Calculated properties

## amorphous SiBC:H (52 at.% Si, 7 at.% B, 23 at.% C and 18 at.% H, 1.902 g/cc)
r2SCAN+rVV10 results
remark: a learned potential made the glass; this method failed its lab check; its conductivities tend to be low
Allen-Feldman thermal conductivity (100 K): 0.287 W/(m K)
Allen-Feldman thermal conductivity (150 K): 0.394 W/(m K)
Allen-Feldman thermal conductivity (200 K): 0.462 W/(m K)
Allen-Feldman thermal conductivity (250 K): 0.505 W/(m K)
Allen-Feldman thermal conductivity (400 K): 0.567 W/(m K)
Allen-Feldman thermal conductivity (500 K): 0.585 W/(m K)

## amorphous Hf19.2Al18.5O54.9N7.5
r2SCAN+rVV10 results
remark: a learned potential made the glass; this method failed its lab check; its conductivities tend to be low
Allen-Feldman thermal conductivity (100 K): 0.372 W/(m K)
Allen-Feldman thermal conductivity (150 K): 0.553 W/(m K)
Allen-Feldman thermal conductivity (200 K): 0.701 W/(m K)
Allen-Feldman thermal conductivity (250 K): 0.814 W/(m K)
Allen-Feldman thermal conductivity (400 K): 1.01 W/(m K)
Allen-Feldman thermal conductivity (500 K): 1.07 W/(m K)

## amorphous In21.8Sn12.4Ga3.4O62.5
r2SCAN+rVV10 results
remark: a learned potential made the glass; this method failed its lab check; its conductivities tend to be low
Allen-Feldman thermal conductivity (100 K): 0.437 W/(m K)
Allen-Feldman thermal conductivity (150 K): 0.576 W/(m K)
Allen-Feldman thermal conductivity (200 K): 0.673 W/(m K)
Allen-Feldman thermal conductivity (250 K): 0.741 W/(m K)
Allen-Feldman thermal conductivity (400 K): 0.845 W/(m K)
Allen-Feldman thermal conductivity (500 K): 0.876 W/(m K)

## amorphous C:H (84 at.% C and 16 at.% H, 2.665 g/cc)
r2SCAN+rVV10 results
remark: a learned potential made the glass; the glass is under strong stress; this method failed its lab check; its conductivities tend to be low
Allen-Feldman thermal conductivity (100 K): 0.429 W/(m K)
Allen-Feldman thermal conductivity (150 K): 0.803 W/(m K)
Allen-Feldman thermal conductivity (200 K): 1.18 W/(m K)
Allen-Feldman thermal conductivity (250 K): 1.52 W/(m K)
Allen-Feldman thermal conductivity (400 K): 2.28 W/(m K)
Allen-Feldman thermal conductivity (500 K): 2.59 W/(m K)

## amorphous Si23.4Al6.5Zr4.5O65.6
r2SCAN+rVV10 results
remark: a learned potential made the glass; the cells have voids; this method failed its lab check; its conductivities tend to be low
Allen-Feldman thermal conductivity (100 K): 0.423 W/(m K)
Allen-Feldman thermal conductivity (150 K): 0.580 W/(m K)
Allen-Feldman thermal conductivity (200 K): 0.689 W/(m K)
Allen-Feldman thermal conductivity (250 K): 0.768 W/(m K)
Allen-Feldman thermal conductivity (400 K): 0.910 W/(m K)
Allen-Feldman thermal conductivity (500 K): 0.962 W/(m K)

## amorphous Si21.9Nb8.7La1.6O67.8
r2SCAN+rVV10 results
remark: a learned potential made the glass; the cells have voids; this method failed its lab check; its conductivities tend to be low
Allen-Feldman thermal conductivity (100 K): 0.364 W/(m K)
Allen-Feldman thermal conductivity (150 K): 0.482 W/(m K)
Allen-Feldman thermal conductivity (200 K): 0.562 W/(m K)
Allen-Feldman thermal conductivity (250 K): 0.621 W/(m K)
Allen-Feldman thermal conductivity (400 K): 0.730 W/(m K)
Allen-Feldman thermal conductivity (500 K): 0.771 W/(m K)

## amorphous SbSe (atomic ratio Sb:Se = 27:73)
r2SCAN+rVV10 results
remark: a learned potential made the glass; this method failed its lab check; its conductivities tend to be low
Allen-Feldman thermal conductivity (600 K): 0.155 W/(m K)

## amorphous Ta21.2Ti5.1Ge3.6O70.2
r2SCAN+rVV10 results
remark: a learned potential made the glass; this method failed its lab check; its conductivities tend to be low
Allen-Feldman thermal conductivity (600 K): 0.787 W/(m K)

## amorphous Sn19.8Ga8.4In5.1Zn3.3O63.3
r2SCAN+rVV10 results
remark: a learned potential made the glass; this method failed its lab check; its conductivities tend to be low
Allen-Feldman thermal conductivity (600 K): 0.963 W/(m K)

## amorphous Ba11.5Si11.5Zr8.4La6.9O61.7
r2SCAN+rVV10 results
remark: a learned potential made the glass; this method failed its lab check; its conductivities tend to be low
Allen-Feldman thermal conductivity (100 K): 0.322 W/(m K)
Allen-Feldman thermal conductivity (150 K): 0.409 W/(m K)
Allen-Feldman thermal conductivity (200 K): 0.468 W/(m K)
Allen-Feldman thermal conductivity (250 K): 0.509 W/(m K)
Allen-Feldman thermal conductivity (400 K): 0.575 W/(m K)
Allen-Feldman thermal conductivity (500 K): 0.597 W/(m K)

## amorphous Nb23.5Ga4.5Ti2.1O69.8
r2SCAN+rVV10 results
remark: a learned potential made the glass; the cells have voids; this method failed its lab check; its conductivities tend to be low
Allen-Feldman thermal conductivity (100 K): 0.405 W/(m K)
Allen-Feldman thermal conductivity (150 K): 0.549 W/(m K)
Allen-Feldman thermal conductivity (200 K): 0.649 W/(m K)
Allen-Feldman thermal conductivity (250 K): 0.721 W/(m K)
Allen-Feldman thermal conductivity (400 K): 0.842 W/(m K)
Allen-Feldman thermal conductivity (500 K): 0.882 W/(m K)

## amorphous Hf17.3Zr10.3Si5.7O66.7
r2SCAN+rVV10 results
remark: a learned potential made the glass; this method failed its lab check; its conductivities tend to be low
Allen-Feldman thermal conductivity (600 K): 0.940 W/(m K)

## amorphous SiTe (atomic ratio Si:Te = 35:65)
r2SCAN+rVV10 results
remark: a learned potential made the glass; this method failed its lab check; its conductivities tend to be low
Allen-Feldman thermal conductivity (100 K): 0.108 W/(m K)
Allen-Feldman thermal conductivity (150 K): 0.114 W/(m K)
Allen-Feldman thermal conductivity (200 K): 0.118 W/(m K)
Allen-Feldman thermal conductivity (250 K): 0.120 W/(m K)
Allen-Feldman thermal conductivity (400 K): 0.123 W/(m K)
Allen-Feldman thermal conductivity (500 K): 0.124 W/(m K)

## amorphous Ga20Si16Ge14S50
r2SCAN+rVV10 results
remark: a learned potential made the glass; this method failed its lab check; its conductivities tend to be low
Allen-Feldman thermal conductivity (100 K): 0.215 W/(m K)
Allen-Feldman thermal conductivity (150 K): 0.244 W/(m K)
Allen-Feldman thermal conductivity (200 K): 0.258 W/(m K)
Allen-Feldman thermal conductivity (250 K): 0.266 W/(m K)
Allen-Feldman thermal conductivity (400 K): 0.276 W/(m K)
Allen-Feldman thermal conductivity (500 K): 0.279 W/(m K)

## amorphous AsTe
r2SCAN+rVV10 results
remark: a learned potential made the glass; this method failed its lab check; its conductivities tend to be low
Allen-Feldman thermal conductivity (100 K): 0.127 W/(m K)
Allen-Feldman thermal conductivity (150 K): 0.131 W/(m K)
Allen-Feldman thermal conductivity (200 K): 0.133 W/(m K)
Allen-Feldman thermal conductivity (250 K): 0.134 W/(m K)
Allen-Feldman thermal conductivity (400 K): 0.135 W/(m K)
Allen-Feldman thermal conductivity (500 K): 0.136 W/(m K)

## amorphous Zr16Hf12.8Mg6.8O64.4
r2SCAN+rVV10 results
remark: a learned potential made the glass; this method failed its lab check; its conductivities tend to be low
Allen-Feldman thermal conductivity (100 K): 0.433 W/(m K)
Allen-Feldman thermal conductivity (150 K): 0.619 W/(m K)
Allen-Feldman thermal conductivity (200 K): 0.756 W/(m K)
Allen-Feldman thermal conductivity (250 K): 0.853 W/(m K)
Allen-Feldman thermal conductivity (400 K): 1.01 W/(m K)
Allen-Feldman thermal conductivity (500 K): 1.05 W/(m K)

## amorphous InGeSbSe (atomic ratio In:Ge:Sb:Se = 20:6:21:53)
r2SCAN+rVV10 results
remark: a learned potential made the glass; this method failed its lab check; its conductivities tend to be low
Allen-Feldman thermal conductivity (600 K): 0.208 W/(m K)

## amorphous InSiSe (atomic ratio In:Si:Se = 19:17:64)
r2SCAN+rVV10 results
remark: a learned potential made the glass; this method failed its lab check; its conductivities tend to be low
Allen-Feldman thermal conductivity (100 K): 0.139 W/(m K)
Allen-Feldman thermal conductivity (150 K): 0.151 W/(m K)
Allen-Feldman thermal conductivity (200 K): 0.156 W/(m K)
Allen-Feldman thermal conductivity (250 K): 0.160 W/(m K)
Allen-Feldman thermal conductivity (400 K): 0.163 W/(m K)
Allen-Feldman thermal conductivity (500 K): 0.164 W/(m K)

## amorphous Zn17.1In15.8Sn8.8O58.3
r2SCAN+rVV10 results
remark: a learned potential made the glass; this method failed its lab check; its conductivities tend to be low
Allen-Feldman thermal conductivity (600 K): 0.904 W/(m K)

## amorphous GeAsSe (atomic ratio Ge:As:Se = 25:31:44)
r2SCAN+rVV10 results
remark: a learned potential made the glass; this method failed its lab check; its conductivities tend to be low
Allen-Feldman thermal conductivity (100 K): 0.142 W/(m K)
Allen-Feldman thermal conductivity (150 K): 0.152 W/(m K)
Allen-Feldman thermal conductivity (200 K): 0.157 W/(m K)
Allen-Feldman thermal conductivity (250 K): 0.159 W/(m K)
Allen-Feldman thermal conductivity (400 K): 0.161 W/(m K)
Allen-Feldman thermal conductivity (500 K): 0.162 W/(m K)

## amorphous Si19.9B14.8Li2.2O63.1
r2SCAN+rVV10 results
remark: a learned potential made the glass; this method failed its lab check; its conductivities tend to be low
Allen-Feldman thermal conductivity (600 K): 1.01 W/(m K)

## amorphous Ge32Se68
r2SCAN+rVV10 results
remark: a learned potential made the glass; this method failed its lab check; its conductivities tend to be low
Allen-Feldman thermal conductivity (600 K): 0.154 W/(m K)

## amorphous Al80P20 oxide
r2SCAN+rVV10 results
remark: a learned potential made the glass; this method failed its lab check; its conductivities tend to be low
Allen-Feldman thermal conductivity (100 K): 0.469 W/(m K)
Allen-Feldman thermal conductivity (150 K): 0.709 W/(m K)
Allen-Feldman thermal conductivity (200 K): 0.890 W/(m K)
Allen-Feldman thermal conductivity (250 K): 1.02 W/(m K)
Allen-Feldman thermal conductivity (400 K): 1.25 W/(m K)
Allen-Feldman thermal conductivity (500 K): 1.33 W/(m K)

## amorphous Sb34Ge29Te37
r2SCAN+rVV10 results
remark: a learned potential made the glass; this method failed its lab check; its conductivities tend to be low
Allen-Feldman thermal conductivity (100 K): 0.148 W/(m K)
Allen-Feldman thermal conductivity (150 K): 0.154 W/(m K)
Allen-Feldman thermal conductivity (200 K): 0.156 W/(m K)
Allen-Feldman thermal conductivity (250 K): 0.158 W/(m K)
Allen-Feldman thermal conductivity (400 K): 0.159 W/(m K)
Allen-Feldman thermal conductivity (500 K): 0.159 W/(m K)